Computed values

formula; space group; functional; effective longitudinal optical phonon frequency [meV]
Li2In2SiS6; Cc; r²SCAN; 35
La3ONSe2; C2/m; r²SCAN; 36
ZnPrSbO; P4/nmm; r²SCAN; 32
Sm4N2S3; C2/m; r²SCAN; 47
Ba3CoC3N3; P63/m; r²SCAN; 35
BaAl2SiS6; P1; r²SCAN; 23
CdMgTe2; Amm2; r²SCAN+rVV10 and r²SCAN; 21
Bi2Sr2O2Te3; C2/m; r²SCAN+rVV10 and r²SCAN; 20
monoclinic indium(II) selenide; -; r²SCAN+rVV10 and r²SCAN; 24
ScCuSrTeSe2; Cmcm; r²SCAN+rVV10 and r²SCAN; 25
jeppeite (potassium hexatitanate); -; r²SCAN; 85
Y4C3; I-43d; r²SCAN; 42